{"compound": "hexagonal BN", "space_group": "P-6m2", "system": "freestanding sheet, 2 layers", "method": "rVV10", "remark": "doubtful", "electron affinity [eV]": 1.42, "lab value": "BN (cubic, F-43m): electron affinity = -0.3 eV"}
{"compound": "monoclinic TiNbAl6", "space_group": "C2/m", "system": "neutral Al monovacancy (next to 8 Al, 3 Nb and 1 Ti), 24-atom cell", "method": "DFT-PBEsol", "density of states within about 0.4 eV of the Fermi level [states/eV per atom]": 0.508}
{"compound": "orthorhombic HfWO4", "space_group": "Cmmm", "system": "(010) face, 3.5 Å film", "method": "DFT (LDA)", "density of states within about 0.2 eV of the Fermi level [states/eV per atom]": 0.521}
{"compound": "PbGe2C", "space_group": "P-6m2", "method": "DFT (LDA)", "density of states within about 0.2 eV of the Fermi level [states/eV per atom]": 0.131}
{"compound": "rhombohedral Ba2SrPt3Sb3", "space_group": "R32", "method": "DFT-PBEsol", "calculated band gap [eV]": 0.00}
{"compound": "Ga3P2Sb", "space_group": "P3m1", "system": "(11-20) surface, 8.0 Å film", "method": "DFT-PBEsol", "ionization energy [eV]": 4.95}
{"compound": "tetragonal TaVC2", "space_group": "P4/mmm", "system": "(110) face, 4.4 Å film", "method": "DFT-PBEsol", "work function [eV]": 3.51}
{"compound": "monoclinic Sc2TiSiO7", "space_group": "Cm", "system": "(010) face, 8.6 Å film", "method": "DFT (LDA)", "calculated band gap [eV]": 3.90}